Relaxed structures from a DFT study of InAlP2 (P-4m2) with C on 6.25% of the In sites (6.8×10²⁰ cm⁻³); ordered alloy, periodic array of neutral dopants, at the undoped r2SCAN lattice

They can include metastable forms, forms that only their symmetry keeps from distorting, and reference structures, such as a clean host or a free molecule. Many lattices were held, and may come from another functional.

A doped cell (16 Al, 1 C, 15 In and 32 P atoms, net moment 0.9 μB), relaxed in r2SCAN on the undoped crystal's lattice:
64
Lattice="0 0 -11.3876 8.0328 8.0328 5.6938 8.0328 -8.0328 -5.6938" pbc="T T T"
P 8.033 -6.401 -15.831
P 6.062 -4.087 -13.016
P 10.004 -4.087 -13.016
In 4.079 -4.079 -11.388
In 8.033 -4.033 -11.409
P 4.035 -2.026 -9.868
P 12.031 -2.026 -9.868
P 4.035 2.026 -9.868
P 12.031 2.026 -9.868
P 8.033 -6.025 -9.82
P 8.033 -2.018 -9.848
P 8.033 2.018 -9.848
Al 1.968 -1.923 -8.667
Al 14.098 -1.923 -8.667
Al 1.968 1.923 -8.667
Al 14.098 1.923 -8.667
Al 6.026 -2.007 -8.541
Al 10.039 -2.007 -8.541
Al 6.026 2.007 -8.541
Al 10.039 2.007 -8.541
Al 6.11 -6.065 -8.415
Al 9.955 -6.065 -8.415
P 2.008 0 -7.262
P 14.058 0 -7.262
P 6.007 -3.998 -7.214
P 10.059 -3.998 -7.214
P 6.015 0 -7.233
P 10.051 0 -7.233
P 6.007 3.998 -7.214
P 10.059 3.998 -7.214
In 8.033 -4.124 -5.688
In 3.954 -3.954 -5.694
In 0 0 -5.694
In 3.999 0 -5.673
In 8.033 0 -5.683
In 12.066 0 -5.673
In 3.954 3.954 -5.694
In 8.033 4.124 -5.688
P 8.033 6.401 -4.443
P 8.033 -2.058 -4.147
P 3.946 -1.971 -4.065
P 12.12 -1.971 -4.065
P 3.946 1.971 -4.065
P 12.12 1.971 -4.065
P 8.033 2.058 -4.147
Al 6.012 -2.02 -2.847
Al 10.053 -2.02 -2.847
Al 6.012 2.02 -2.847
Al 10.053 2.02 -2.847
P 6.062 4.087 -1.629
P 10.004 4.087 -1.629
P 5.975 0 -1.547
P 10.091 0 -1.547
P 1.631 0 -1.251
P 14.434 0 -1.251
C 0 0 0
In 3.909 0 -0.006
In 8.033 0 -0.011
In 12.157 0 -0.006
In 8.033 4.033 -0.021
In 4.079 4.079 0
P 8.033 6.025 1.568
Al 6.11 6.065 2.973
Al 9.955 6.065 2.973

A doped cell (16 Al, 1 C, 15 In and 32 P atoms, net moment 1 μB), relaxed in r2SCAN on the undoped crystal's lattice:
64
Lattice="0 0 -11.3876 8.0328 8.0328 5.6938 8.0328 -8.0328 -5.6938" pbc="T T T"
P 6.063 -4.119 -13.06
P 10.001 -4.119 -13.06
In 8.033 -3.996 -11.456
In 8.033 -8.003 -11.409
In 4.066 -4.061 -11.426
In 12 -4.061 -11.427
In 3.859 0 -11.362
In 12.205 0 -11.361
P 8.032 -5.971 -9.864
P 3.99 -2.041 -9.861
P 8.033 -2.007 -9.858
P 12.076 -2.041 -9.861
P 4.045 2.02 -9.846
P 8.033 2.01 -9.826
P 12.021 2.02 -9.846
Al 1.977 1.871 -8.709
Al 14.088 1.871 -8.709
Al 6.005 -1.968 -8.569
Al 10.061 -1.968 -8.569
Al 6.081 -5.953 -8.499
Al 9.984 -5.953 -8.499
Al 6.037 2.03 -8.515
Al 10.029 2.03 -8.515
P 1.997 -0.041 -7.287
P 14.068 -0.041 -7.286
P 5.992 -3.937 -7.224
P 10.074 -3.937 -7.224
P 6.012 0.016 -7.229
P 10.055 0.016 -7.231
P 6.054 4.024 -7.193
P 10.012 4.025 -7.193
C 8.033 -7.507 -6.111
In 3.974 -3.959 -5.65
In 8.033 -4.024 -5.725
In 3.978 0.006 -5.692
In 8.034 -0.013 -5.686
In 12.087 0.005 -5.691
In 12.091 -3.959 -5.65
In 8.033 4.072 -5.562
P 8.033 -6.356 -4.613
P 8.033 6.182 -4.223
P 8.032 -2.036 -4.128
P 3.971 1.992 -4.104
P 8.032 1.971 -4.097
P 12.094 1.992 -4.104
P 3.922 -1.948 -4.048
P 12.143 -1.948 -4.048
Al 6.112 5.972 -2.901
Al 9.954 5.971 -2.901
Al 5.996 -2.03 -2.846
Al 10.068 -2.03 -2.846
Al 6.003 1.976 -2.822
Al 10.062 1.976 -2.822
P 5.937 -0.035 -1.518
P 10.128 -0.034 -1.518
P 6.025 3.997 -1.546
P 10.039 3.997 -1.546
P 1.596 0.162 -1.331
P 14.469 0.162 -1.331
In 8.032 0.01 -0.012
In 8.032 4.008 -0.001
P 8.032 6.043 1.538
Al 6.153 6.081 2.973
Al 9.912 6.08 2.972
